Simulation summary

Mg3ZnAl [C2/m], (110) surface, 4.2 Å film; hybrid DFT (HSE06); computed energy band gap 0.00 eV
intermetallic CaNbRh2 [P4/mmm], (110) surface, 6.7 Å slab; DFT (PBEsol); computed energy band gap 0.00 eV
Mg4Au2In [R-3m], (10-11) surface, 7.9 Å film; DFT (r2SCAN); computed energy band gap 0.00 eV
Cu2CdSiS2Te2 [Fmm2]; HSEsol; computed energy band gap 1.10 eV
magnesium cadmium selenide (MgCd2Se3) [P-3m1], (11-20) surface, 7.9 Å slab; N12-SX; computed energy band gap 1.18 eV
lithium chromium bromide (LiCrBr4) [P2/m], 2D sheet, number of layers: 2; hybrid DFT (HSE06); computed energy band gap 2.34 eV
intermetallic Zr2Ni3CuGa2 [P3m1]; vdW-DF3-opt2; computed energy band gap 0.00 eV
intermetallic FePd2Cu [I4/mmm], (100) surface, 9.7 Å slab; TASK; computed energy band gap 0.00 eV
intermetallic Zr2AgAl2 [P4/mbm], (100) surface, 16.6 Å slab; hybrid DFT (HSE06); computed energy band gap 0.00 eV
intermetallic Mn2FeGa [F-43m]; DFT (PBEsol) (remark: doubtful); computed energy band gap 0.00 eV
yttrium bismuth oxide (YBiO4) [P2/c], (001) surface, 10.9 Å slab; DFT (PBEsol); computed energy band gap 0.99 eV
intermetallic ZrAu3 [Pmmn], (100) surface, 4.8 Å slab; hybrid DFT (HSE06); computed energy band gap 0.00 eV
Sr5N2S2 [C2/m], (110) surface, 13.4 Å film; hybrid DFT (HSE06); computed energy band gap 1.51 eV
YTaNbGe2 [F222]; DFT (r2SCAN); computed energy band gap 0.00 eV
intermetallic RhCoZnAl [F-43m], (110) surface, 6.2 Å slab; hybrid DFT (HSE06); computed energy band gap 0.00 eV
intermetallic Ti2V2W3 [R-3m]; PBEsol+DMFT; computed energy band gap 0.00 eV